Simulation summary

When the point defect Al_Ge in CrCoGe (chromium cobalt germanide) (space group P63/mmc, hexagonal) (1/12 substitution) is calculated with r²SCAN, the unit cell dimension a is 4.056 Å, the unit-cell edge length c is 5.293 Å, the mean dopant–neighbour distance over the 11 closest atoms is 2.598 Å and the change in average atomic volume is 0.103 %. When GeSiCSn (space group Pmm2, orthorhombic) is calculated with r²SCAN, the unit cell dimension a is 3.666 Å, the b-axis lattice constant is 3.761 Å, the unit-cell edge length c is 10.67 Å, the density is 5.224 g/cc, the average nearest-neighbor distance is 2.225 Å and the minimum interatomic distance is 2.061 Å. When YRhInGa4 intermetallic (space group P4/mmm, tetragonal) is calculated with r²SCAN, the unit cell dimension a is 4.393 Å and the unit-cell edge length c is 6.847 Å. When the point defect Pt_Al (site 2 of 2) in monocalcium aluminate (space group P21/m, monoclinic) (25% Pt-doped) is calculated with r²SCAN, the unit cell dimension a is 5.640 Å, the b-axis lattice constant is 4.093 Å, the unit-cell edge length c is 6.991 Å, the mean dopant–neighbour distance over the 6 closest atoms is 2.047 Å and the change in average atomic volume is 9.602 %. We ran r²SCAN on the point defect Mn_Rh in Hf3Rh2PdGaAl2 (space group Cm, monoclinic) (1/6 substitution) and found that its unit cell dimension a is 7.303 Å, its b-axis lattice constant is 12.54 Å, its unit-cell edge length c is 3.282 Å, its mean dopant–neighbour distance over the 9 closest atoms is 2.678 Å and its change in average atomic volume is -1.072 %. We ran r²SCAN on the point defect Ti_Nb in Cr3Si-type Nb3Rh (1/24 substitution) and found that its unit cell dimension a is 5.142 Å, its mean dopant–neighbour distance over the 14 closest atoms is 2.978 Å and its change in average atomic volume is -0.374 %. When the point defect N_O (4-fold site) in La2ScPdO6 (lanthanum scandium palladium oxide) (space group C2/m, monoclinic) (1/18 substitution) is calculated with r²SCAN, the unit cell dimension a is 9.887 Å, the b-axis lattice constant is 5.613 Å, the unit-cell edge length c is 5.692 Å, the mean dopant–neighbour distance over the 2 closest atoms is 2.022 Å and the change in average atomic volume is -1.388 %. When SnPt3S4Se4 (space group Cm, monoclinic) is calculated with rVV10, the unit cell dimension a is 12.21 Å, the b-axis lattice constant is 3.750 Å, the unit-cell edge length c is 12.87 Å, the density is 7.126 g/cc, the average nearest-neighbor distance is 2.490 Å and the conventional-cell β is 114.8 deg. We ran GGA-PBEsol on Ce substituting for Ta in LaTaO4 (space group Cmc21) (1 in 4) and found that its unit cell dimension a is 3.983 Å, its b-axis lattice constant is 14.94 Å, its unit-cell edge length c is 5.661 Å, its mean dopant–neighbour distance over the 6 closest atoms is 2.197 Å and its change in average atomic volume is 4.010 %. When ScPd4Au intermetallic (space group Cmmm, orthorhombic) is calculated with r²SCAN, the unit cell dimension a is 4.053 Å, the b-axis lattice constant is 11.60 Å, the unit-cell edge length c is 4.067 Å, the density is 11.59 g/cc, the average nearest-neighbor distance is 2.784 Å and the minimum interatomic distance is 2.779 Å. We ran HSE on TiVO4 (titanium vanadium oxide) (space group P21/m, monoclinic) and found that its unit cell dimension a is 5.848 Å, its b-axis lattice constant is 3.674 Å, its unit-cell edge length c is 8.904 Å, its density is 2.828 g/cc, its average nearest-neighbor distance is 1.762 Å and its conventional-cell β is 91.46 deg. We ran HSE on GaAlBP3 (space group Imm2, orthorhombic) and found that its unit cell dimension a is 5.093 Å, its b-axis lattice constant is 15.93 Å, its unit-cell edge length c is 3.594 Å, its density is 3.222 g/cc, its average nearest-neighbor distance is 2.200 Å and its P–neighbour distance averaged over the 4 closest atoms is 2.242 Å.